DFT results

(tert-butylimido)tris(dimethylamido)tantalum adsorbed on a full inhibitor layer of (dimethylamino)trimethylsilane (bound by SiMe3(NMe2) → SiC5H14N* + ½ H2; 2.0 per nm²) on bare Mo(110) (1.54 nm² cell) was studied in r²SCAN+rVV10, where its shortest H–Mo distance between the molecule and the surface (H in the molecule, Mo in the surface) equals 2.79 angstrom, its vertical distance of the precursor's Ta above the undisturbed layer's highest heavy atom equals 1.6 angstrom and its net QTAIM (Bader) charge of the adsorbed species equals -0.05 e.